monolayer TiNBr stacked on monolayer BiOI | r2SCAN+rVV10 with HSE06 band edges | conduction band offset ΔEc (positive if lower in BiOI) -0.584 eV
Er(0001)/CuInTe2(103) interface | r2SCAN+rVV10 | shortest interatomic distance across the interface 2.65 angstrom | potential step due to the interface dipole -1.22 eV
film of ZrSiSe(001) on AgYTe2(001) | r2SCAN+rVV10 with HSE06 band edges (remark: this method failed a lab check: a barrier's change between two metals on one substrate) | n-type barrier height 1.13 eV | p-type barrier height 0.306 eV
InxGa1−xAs (x = 0.25)/ZnSe interface grown on Ge(110) | HSE06+SOC | valence band offset ΔEv (positive if lower in ZnSe) 1.10 eV | calculated bandgap of In0.25Ga0.75As 0.977 eV | calculated bandgap of ZnSe 2.32 eV